Computed values

At the DFT (r2SCAN) level, TcCo₂In₈ intermetallic (space group Cmmm, orthorhombic) shows a bulk modulus B of 77 GPa.